Calculated properties

With DFT (PBEsol), we obtain for Mo2Zr2C3 (R-3m) an intrinsic resistivity at 300 K of 43.8 μΩ·cm.

With ωB97X, we obtain for TaZrYO6 (P42nm) (in the ScZrTaO6 lattice) a calculated Eg of 10.53 eV.

Calculations on Cu2CdBaP2 (P-3m1) with PET-OMat-S (machine-learned potential) (remark: without LO-TO splitting) yield a maximum zone-center phonon frequency (no LO-TO splitting) of 283 cm-1.

With DFT (r2SCAN), we obtain for ZnAg3 (P63/mmc) an intrinsic resistivity at 300 K of 5.1 μΩ·cm.

With r2SCAN+SOC, we obtain for Y2Zr3Zn2 (R3m) (on the lattice of La2Zr3Zn2) a calculated Eg of 0.00 eV.

With DFT (r2SCAN), we obtain for AgCuCl6 (R-3) a lowest zone-center optical phonon frequency (negative if imaginary) of -28.95 cm-1.

Calculations on Ru2GeZn (P4/mmm) with DFT (PBEsol) (remark: without LO-TO splitting) yield a maximum zone-center phonon frequency (no LO-TO splitting) of 228 cm-1.

Calculations on InTi2Hf (P4/mmm) with DFT (r2SCAN) yield a density of states within about 0.2 eV of the Fermi energy of 0.956 states/eV per atom, a ħω_p (directional average) of 3.290 eV, an ωp (basal plane) of 3.207 eV, an intraband plasma frequency ωp (E ∥ c) of 3.449 eV, an orientationally averaged ρλ figure of merit of 13.85 10⁻¹⁶ Ω m² and a basal-plane ρλ of 14.51 10⁻¹⁶ Ω m².

With SevenNet-0 (machine-learned potential), we obtain for Sn2Ag2LaSr (P-3m1) a cell volume per atom of 28.1 Å^3/atom.

With rVV10, we obtain for BiPSe2I2 (Pm) (remark: without LO-TO splitting) a maximum zone-center phonon frequency (no LO-TO splitting) of 294 cm-1.

With MACE-MPA-0+D3(BJ) (machine-learned potential), we obtain for Sr2ScNbO6 (Fm-3m) a B0 of 152 GPa.

With PET-OMat-S (machine-learned potential), we obtain for ordered Ga0.8Al0.2Sb0.4As0.6 (R3m) a G_VRH of 31.73 GPa, a Hill-averaged Young's modulus of 79.21 GPa, a stiffness matrix element C11 of 97.47 GPa, a stiffness matrix element C12 of 30.88 GPa, a stiffness matrix element C13 of 26.68 GPa and a stiffness matrix element C33 of 108.5 GPa.

With RPA@r2SCAN, we obtain for PdRb2H6 (Fm-3m) a formation energy from the elements of -0.21 eV per atom.

With DFT (r2SCAN), we obtain for Sn2AlCuO6 (R3) (under 8 GPa pressure) (remark: without LO-TO splitting) a maximum zone-center phonon frequency (no LO-TO splitting) of 717 cm-1.

Calculations on Te2As2S (R-3m) with rev-vdW-DF2 (remark: doubtful) yield a mh* (harmonic average over directions) of 0.350 m_e.

With MACE-MPA-0 (machine-learned potential), we obtain for TlCoSi (P21/m) a cell volume per atom of 17.4 Å^3/atom.

Calculations on Ti2HfTe6 (P-31m) ((0001) biaxial strain, ε∥ = -3%, ε⊥ = 0) with r2SCAN+rVV10 yield a density of states within about 0.2 eV of the Fermi energy of 0.410 states/eV per atom and a mean in-plane normal stress in the tension-positive convention of -3.448 GPa.

Calculations on ordered CsLi2P0.5Sb0.5 (Pmm2) with hybrid DFT (HSE06) yield a calculated Eg^dir of 1.240 eV.

Calculations on AlRbCs2F6 (Fm-3m) with DFT (PBEsol) yield a static εr of 8.5.

With PET-MAD-S 1.6 (machine-learned potential), we obtain for Cd5HgS4Te2 (P1) a B0 of 50 GPa.

Calculations on delafossite AlAgO2 (R-3m) (-1.5% uniaxial strain parallel to [1-100]) with DFT (r2SCAN) yield a strain energy of 2.441 meV atom⁻¹ and a uniaxial tensile stress (negative in compression) of -4.544 GPa.

With r2SCAN50, we obtain for LaRbKSbSe4 (P2/m) a calculated Eg of 3.69 eV.

As measured, NdSF (tetragonal, PbFCl type, P4/nmm) has an optical gap of 2.6 eV (diffuse reflectance). Calculations on NdSF (Cmme) with DFT (PBEsol) yield a calculated Eg of 0.38 eV.

With DFT (PBEsol), we obtain for AuCuBa2O4 (P4/mmm) (-2% equibiaxial strain in (100)) a calculated Eg of 0.00 eV.